First-principles data

Compound & Symmetry & Functional & Heat of formation [eV atom⁻¹] \\
\hline
SnGe2Te3 & Cm & r²SCAN+rVV10 & -0.12 \\